First-principles data

At the r2SCAN level, the (1 1 1) facet of SnFe3 (#221) (4.3 Å film) shows a workfunction of 4.60 eV.
At the PET-OMAD-S (machine-learned potential) level, W2S5O (#139) shows a volume per atom of 22.6 Å³ per atom.
At the HSE12s level, MgYAgAu (I4/mmm) shows a volume per atom of 21.1 Å³ per atom.
According to LDA, a 2D form of NbRhSe2Te2 (#6) (2 layers) (remark: doubtful) has a workfunction of 5.22 eV.
According to rMS-RPBEl, GdO2 (#12) has a magnetic moment per atom of 2.33 μB/atom.
According to LDA, the (1 1 0) facet of Pd2ZrMg (#123) (9.1 Å film) (remark: doubtful: it includes the strain energy of another functional's geometry) has an E_surf of 1.44 J m⁻².
According to r2SCAN, the (0 0 1) facet of silver antimony sulfide (#13) (10.8 Å film) has an E_vac − E_VBM of 5.58 eV.
At the HSE06 level, CuPt2Co2 (#44) shows a magnetic moment per atom of 0.92 μB/atom.